Calculations on a (100) surface slab of Fe3Ir (film thickness ca. 8 Å, {0001} surface in the underlying hexagonal setting, Mn substitution at the outermost Fe positions) with PBEsol (remark: doubtful) yield a work function of 5.31 eV.
With r2SCAN, we obtain for zinc replacing cadmium in cinnabar-type cadmium(II) telluride (sublattice concentration 1/12) an a-axis length of 4.523 Å, a c-axis length of 10.42 Å, an average distance from the dopant site to its 4 nearest neighbors of 2.716 Å and a lattice volume change on a per-atom basis of -1.585 %.
With rVV10, we obtain for In3Ga3STe5 (Cm, no. 8) a directionally averaged hole effective mass (harmonic mean) of 0.170 m_0, a modulus of rigidity (Hill average) of 13.43 GPa, an isotropic Young's modulus in the Voigt–Reuss–Hill (VRH) scheme of 33.82 GPa and a Poisson's ratio (Hill) of 0.259.
Calculations on the Y6GaSn2 (10-10) surface (P-62m, no. 189) (21.3 Å thick layer) with HSE06 yield a density of states within about 0.2 eV of the Fermi energy of 0.931 states/eV per atom.
Calculations on the (11-20) surface of InGa4As3Sb2 (R3m) (6.3 Å film) with r2SCAN yield a theoretical energy band gap of 0.48 eV.
With v2-sregTM, we obtain for the (110) surface of MgAg2TeSe4 (Imma) (5.6 Å film) an electron affinity χ of 4.50 eV.
With BEEF-vdW, we obtain for a (101) film of TaCu5 (about 10 Å thick ({301} on the underlying tetragonal axes)) a work function of 4.66 eV.
Calculations on the Zn2WO4 (001) surface (C2/c, no. 15) (10.8 Å thick layer) with PBEsol (remark: doubtful: the cells may differ in a second way, such as a distortion that only some of them made, so their differences needn't come from the stated change) yield an ionization energy of 5.20 eV.